Calculated properties

Formula	Symmetry	System	Theory	Remark	Result
C2 dissociation (C2* → 2 C*) on the mixed Co/Si termination of CoSi(100)	-	-	rev-vdW-DF2	not checked against measurements; the surface itself rearranges	reaction energy (each species adsorbed separately) 1.18 eV
gas-phase reaction NbBr5 + NH3 → NbBr4(NH2) + HBr	-	-	ωB97M-V//PBE0-D3(BJ)	not checked against measurements	reaction enthalpy at 298 K 16.7 kJ/mol; Gibbs energy of reaction at 298 K and 1 bar 15 kJ/mol; Gibbs energy of reaction at 500 K and 1 bar 14 kJ/mol; Gibbs energy of reaction at 700 K and 1 bar 11 kJ/mol
Mo(CO)6 adsorbed on bare RuAl(110)	-	coverage 1.00 per nm², intact	rev-vdW-DF2	the same calculation in r2SCAN+rVV10 missed its lab check; at best metastable, as a reacted form is lower in r2SCAN+rVV10	adsorption energy (negative if bound) -3.24 eV
a-Al₂O₃ with an areal fluorine density of 7.2×10¹⁴ cm⁻²	-	reaction Al* + F* + SiBr4(g) → AlBr* + SiFBr3(g) at a top Al atom (originally bonded to 2 O and 2 F), cell area 1.11 nm²	ωB97M-V//r²SCAN+rVV10	not checked against measurements; one patch of a glass that a learned potential made; the surface is metastable, as it has a lower form	reaction energy of the ligand's uptake -0.33 eV
m-HfO₂ (111) slab in vacuum (P21/c, 5 cation layers)	-	4 O removed per 49 Å² of each surface, with 2 F added in place of each	r²SCAN+rVV10	not checked against measurements	surface energy (mean of both faces, relative to the crystal and free HF and H2O at 0 K) -0.73 J/m²; energy relative to the bulk monoclinic (P21/c) phase and free HF and H2O at 0 K -221.4 meV per cation; energy change from the bare film (per O replaced by 2 F, taking up HF and giving off H2O, negative if favorable) -1.865 eV; magnitude of the difference between its faces' vacuum levels 0.00 eV; change in ionisation energy from the bare film (from the bulk band edge, mean of both faces) 2.60 eV
near-interfacial V_Si center in a Si₃N₄-on-Si(001) stack	-	d = 1.1 Å into Si from interface 2, site coordinated by 2 N and 2 Si atoms	TASK	one site in one model; includes a wider rearrangement of the stack; the same calculation in HSE06 missed its lab check	effective correlation energy U (charge -1) 0.48 eV
stepped Rh(211) with one Rh atom at a depth of 2.2 Å replaced by Ge	-	-	rev-vdW-DF2	this method missed its lab check on pure metals	substitution energy (Ge taken from solid Ge, Rh returned to solid Rh) -0.93 eV; segregation energy (from the like site 4.5 Å deep, negative if this site is favored) -0.40 eV
NbAl₃	I4/mmm	one H atom captured by the Al monovacancy, most favorable of the nonequivalent Al sites, H surrounded by 2 Nb and 2 Al atoms	r2SCAN meta-GGA	rough, from a coarse k-mesh	relaxation volume -2.9 Å³
amorphous In-Zn oxide (In:Zn = 1:5)	-	In atom (bonded to 5 O; 3.91 Å from the defect) at interstitial H (charge -1; as H on metal; nearest metals Zn at 1.7 Å, Zn at 1.7 Å, In at 2.7 Å, In at 3.0 Å and Zn at 3.0 Å)	r2SCAN meta-GGA	such values missed their lab check, which had only other elements; a learned potential made the glass; usually not the lowest form at this charge	quadrupole coupling C_Q of ¹¹⁵In 102 MHz; field-gradient asymmetry η 0.82
interfacial C in the Rh(111)/Si₃N₄(0001) coincidence interface (beta polymorph of Si₃N₄)	-	A = 1.56 nm² per solute, coincidence lattice of 25:3 surface meshes, azimuthal rotation 30°, Si₃N₄ strained by 2% and 2%	RPBE	the same calculation in r2SCAN missed its lab check; an idealized interface, with no sites tried inside the Si3N4; includes a transfer of charge that parted faces wouldn't have	Rice-Wang change in the work of separation per solute atom (negative if embrittling) (solute on the Si3N4 fracture surface) 1.06 eV
hydroxylated (1̄11) surface of monoclinic ZrO₂, with 4.5 bridging OH groups per nm²	-	reaction Zr(NMe2)4 → Zr(NMe2)3* + NMe2* (Zr(NMe2)4 = tetrakis(dimethylamido)zirconium) at a full inhibitor layer of acetic acid (bound by AcOH + OH* → C2H3O2* + H2O; 4.5 per nm²), less one molecule per cell,, supercell area of 1.33 nm²	r²SCAN+rVV10	not checked against measurements; from a constrained structure, not a true saddle	transition-state energy (relative to the separated reactants) -0.23 eV; activation barrier (from the adsorbed state) 0.89 eV; shift of the transition-state energy by the inhibitor (inhibited less uninhibited surface, each at its best site) 1.41 eV
neutral V atom interacting with a neutral Ga atom in vacuum	-	lowest-energy spin-unrestricted solution found	scalar-relativistic r²SCAN	-	expectation value of S² (0.25 Å apart) 2.00; expectation value of S² (0.3 Å apart) 2.01; expectation value of S² (0.35 Å apart) 2.01; expectation value of S² (0.4 Å apart) 2.01; expectation value of S² (0.45 Å apart) 2.01; expectation value of S² (0.5 Å apart) 2.01